PtAgBi6 (space group R-3) | DFT (PBEsol) | volume 27.7 A^3/atom